According to r²SCAN, Li2BeO2 (I-42d) has an atomic volume of 7.7 Å3/atom.